| Compound | Space group | System | Functional | E_surf [J/m^2] |
|---|---|---|---|---|
| As2Se3 | C2/m | (40-1) surface | r2SCAN+rVV10 | 0.28 |